Simulation summary

Calculations on RaCe₂Te₃ (P3̄m1) with r²SCAN+rVV10 yield a sizes of spin moments (with spin-orbit coupling, Ce) of 1.13 μB and a net spin moment (with spin-orbit coupling) of 2.45 μB per formula unit. Calculations on Zr₂Co₂Ir₂ZnIn (P4̄m2) with DFT (r2SCAN) yield a sizes of spin moments (with spin-orbit coupling, Co) of 1.45 μB. With DFT (r2SCAN), we obtain for MnAu₄Zn₃ (I4/mmm) a sizes of spin moments (with spin-orbit coupling, Mn) of 4.16 μB and a net spin moment (with spin-orbit coupling) of 4.34 μB per formula unit. Calculations on Ru₂Re(NH₃)₁₀Cl₁₀ (C2/m) with r²SCAN+rVV10 yield a sizes of spin moments (with spin-orbit coupling, Ru) of 0.66 μB and a sizes of spin moments (with spin-orbit coupling, Re) of 1.76 μB. With r²SCAN+rVV10, we obtain for Na2NpSnSe4 (P2/m) a sizes of spin moments (with spin-orbit coupling, Np) of 2.96 μB. Calculations on Co₅Ir (C2/m) with DFT (r2SCAN) yield a sizes of spin moments (with spin-orbit coupling, Co) of 2.02 μB, a sizes of spin moments (with spin-orbit coupling, Ir) of 0.83 μB and a net spin moment (with spin-orbit coupling) of 10.42 μB per formula unit. Calculations on Mn₂PaF₁₁ (C2/c) with r²SCAN+U yield a sizes of spin moments (with spin-orbit coupling, Mn) of 3.15 μB. With r²SCAN+U, we obtain for ZnPuO₄ (Pnc2) a sizes of spin moments (with spin-orbit coupling, Pu) of 1.72 μB and a net spin moment (with spin-orbit coupling) of 1.87 μB per formula unit. With DFT (r2SCAN), we obtain for TaFeRuGe (F4̄3m) a sizes of spin moments (with spin-orbit coupling, Fe) of 1.98 μB. Calculations on BaGaWO₅ (C2/c) with r²SCAN+U yield a sizes of spin moments (with spin-orbit coupling, W) of 0.44 μB. Calculations on Tl₂OsI₂Br₄ (C2/m) with r²SCAN+rVV10 yield a sizes of spin moments (with spin-orbit coupling, Os) of 1.05 μB. With DFT (r2SCAN), we obtain for Cr₄Rh₃Ir₂ (C2/m) a sizes of spin moments (with spin-orbit coupling, Cr) of 2.74 μB. With DFT (r2SCAN), we obtain for HfZr₂Fe₂Pd₂As₄ (Pm) a sizes of spin moments (with spin-orbit coupling, Zr) of 0.13 μB, a sizes of spin moments (with spin-orbit coupling, Fe) of 2.48 μB and a net spin moment (with spin-orbit coupling) of 4.13 μB per formula unit. Calculations on Pu₅S₆ (C2/m) with DFT (r2SCAN) yield a sizes of spin moments (with spin-orbit coupling, Pu) of 4.76 μB and a net spin moment (with spin-orbit coupling) of 26.92 μB per formula unit. With r²SCAN+U, we obtain for MnCr2TaO8 (Cmmm) a sizes of spin moments (with spin-orbit coupling, Mn) of 2.55 μB and a sizes of spin moments (with spin-orbit coupling, Cr) of 2.10 μB. Calculations on Tl₂Cu₃RhF₁₂ (C2/m) with DFT (r2SCAN) yield a sizes of spin moments (with spin-orbit coupling, Rh) of 0.36 μB and a net spin moment (with spin-orbit coupling) of 1.89 μB per formula unit. With DFT (r2SCAN), we obtain for FeIr₃ (Imm2) a sizes of spin moments (with spin-orbit coupling, Fe) of 3.25 μB. With r²SCAN+U+rVV10, we obtain for Tl4FeCl6 (Cc) a sizes of spin moments (with spin-orbit coupling, Fe) of 3.47 μB. With r²SCAN+rVV10, we obtain for LiTlOsBr₆ (P3̄1c) a sizes of spin moments (with spin-orbit coupling, Os) of 1.08 μB. With r²SCAN+rVV10, we obtain for Tl₃Ac₂NpS₆ (C2/m) a sizes of spin moments (with spin-orbit coupling, Np) of 3.48 μB. With r²SCAN+U, we obtain for SrNiCmO4 (I4mm) a sizes of spin moments (with spin-orbit coupling, Ni) of 1.19 μB, a sizes of spin moments (with spin-orbit coupling, Cm) of 6.17 μB and a net spin moment (with spin-orbit coupling) of 7.83 μB per formula unit. Calculations on K₃AmF₈ (I4/mmm) with DFT (r2SCAN) yield a sizes of spin moments (with spin-orbit coupling, Am) of 3.58 μB and a net spin moment (with spin-orbit coupling) of 3.83 μB per formula unit. Calculations on Pu₂TcN₃ (Immm) with DFT (r2SCAN) yield a sizes of spin moments (with spin-orbit coupling, Pu) of 3.63 μB. With DFT (r2SCAN), we obtain for Tl₂PbNpF₈ (I4̄m2) a sizes of spin moments (with spin-orbit coupling, Np) of 2.53 μB and a net spin moment (with spin-orbit coupling) of 2.88 μB per formula unit. With DFT (r2SCAN), we obtain for PuAsOSe2 (Pccm) a sizes of spin moments (with spin-orbit coupling, Pu) of 3.98 μB and a net spin moment (with spin-orbit coupling) of 4.44 μB per formula unit. Calculations on Ca3EuN2I2 (P3m1) with DFT (r2SCAN) yield a sizes of spin moments (with spin-orbit coupling, Eu) of 6.64 μB and a net spin moment (with spin-orbit coupling) of 6.98 μB per formula unit. Calculations on Pd₆PtAg (P4/mmm) with DFT (r2SCAN) yield a sizes of spin moments (with spin-orbit coupling, Pd) of 0.29 μB, a sizes of spin moments (with spin-orbit coupling, Pt) of 0.37 μB and a net spin moment (with spin-orbit coupling) of 2.00 μB per formula unit. With r²SCAN+rVV10, we obtain for Hg₃PuSe₂Cl₆ (C2/m) a sizes of spin moments (with spin-orbit coupling, Pu) of 3.67 μB. Calculations on Li₂MnSnS₄ (Pna2₁) with DFT (r2SCAN) yield a sizes of spin moments (with spin-orbit coupling, Mn) of 4.20 μB. Calculations on Li₂AgUSe₄ (P2/m) with DFT (r2SCAN) yield a sizes of spin moments (with spin-orbit coupling, U) of 1.46 μB. With r²SCAN+U, we obtain for Pb₂NiWO₆ (Fm3̄m) a sizes of spin moments (with spin-orbit coupling, Ni) of 1.72 μB. With r²SCAN+U+rVV10, we obtain for Rb2MoI2Br4 (C2/m) a sizes of spin moments (with spin-orbit coupling, Mo) of 1.60 μB.